First-principles data

otherwise H-terminated Si(110), band of the Si-H stretch of SiH bonded to three Si (2 modes per cell) beside the reacting site before the step AsH3(g) → AsH2* + H* (at two bonded surface atoms (bare Ge and bare Ge)), lateral cell size 1.3 nm²; rev-vdW-DF2 (remark: not checked against measurements); IIR per cell (E ⊥ surface) 25 km/mol
bare Ru(0001) surface, band of the bend of CH bonded to two C and Ru (the 7th highest in wavenumber of 7 such; 6 modes per cell) at the reacting site after the step RuCp2 → Ru(C5H5)* + C5H5*, lateral cell size 1.0 nm²; PBEsol (remark: not checked against measurements; the product may have lower forms); IIR per cell (E ⊥ surface) 41 km/mol
amorphous InGaZnO4 with 6.9 OH per nm², band of the bend of OH bonded to Ga and In (one mode per cell) at the reacting site after the step O-H* + Si2Cl6 → O-Si(SiCl3)Cl2* + HCl (SiCl3 = trichlorosilyl), 1.2 nm² cell; PBEsol (remark: not checked against measurements; one small patch, and a learned potential made the glass; the product may have lower forms); IIR per cell (E ⊥ surface) 0.2 km/mol
β-Si3N4(10-10) with 4.5 NH2 and 4.5 NH per nm², band of the N-H stretch of NH bonded to two Si (2 modes per cell) at the reacting site before the step N-H* + Hf(NMe2)4 → N-Hf(NMe2)3* + HNMe2, 1.3 nm² cell; r²SCAN+rVV10 (remark: not checked against measurements); IIR per cell (E ⊥ surface) 6.7 km/mol
α-cristobalite SiO2(101) surface with 4.9 single silanol groups per nm², band of the bend of OH bonded to Ta (mixed with the antisymmetric Ta-O stretch of OH bonded to Ta; the 3rd highest in wavenumber of 3 such; one mode per cell) at the reacting site before the step Ta-O-H* + HfCl4 → Ta-O-HfCl3* + HCl (earlier: TaCl5 binds at O-H and loses Cl as HCl, then H2O replaces the grafted group's Cl with OH, releasing HCl (four times)), lateral cell size 1.6 nm²; PBEsol (remark: not checked against measurements; rough, from few k-points); infrared intensity per cell, sum of the two in-plane polarizations 79 km/mol
OH-terminated α-Al2O3(0001) with 15.3 bridging OH nm⁻², band of the twist of CH2 bonded to two C (mixed with the rock of CH3 bonded to C; one mode per cell) at the reacting site after the step O-H* + Ru(EtCp)2 → O-Ru(EtCp)* + EtCpH, lateral cell size 1.4 nm²; PBEsol (remark: not checked against measurements; the product may have lower forms; rough, from few k-points); infrared intensity per cell, sum of the two in-plane polarizations 2.2 km/mol
H-passivated Ge(100)-2×1 surface made up of H–Ge–Ge–H dimers, band of the torsion of CH3 bonded to N (4 modes per cell) at the reacting site after the step Ge-H* + Hf(NEtMe)4 → Ge-Hf(NEtMe)3* + HNEtMe, lateral cell size 1.3 nm²; rev-vdW-DF2 (remark: not checked against measurements; the product may have lower forms); IIR per cell (E ⊥ surface) 5.5 km/mol
hydroxylated (-111) surface of monoclinic HfO2 with 2.3 terminal OH/nm² and 2.3 bridging OH/nm², band of the bend of OH bonded to two Hf (the 2nd highest in wavenumber of 4 such; one mode per cell) at the reacting site after the step O-H* + SiCl4 → O-SiCl3* + HCl, lateral cell size 1.3 nm²; PBEsol (remark: not checked against measurements; the product may have lower forms); IIR per cell (E ⊥ surface) 0.4 km/mol
AlN(10-10) with all Al on-top sites singly occupied by NH2 and all N on-top sites by H, band of the torsion of NH2 bonded to Al (mixed with the wag of NH2 bonded to Al; rock of NH2 bonded to Al; one mode per cell) at the reacting site before the step N-H* + MoO2Cl2 → N-MoO2Cl* + HCl, lateral cell size 0.9 nm²; PBEsol (remark: not checked against measurements; less sure, as it couples to atoms that were held; rough, from few k-points); infrared intensity per cell, sum of the two in-plane polarizations 520 km/mol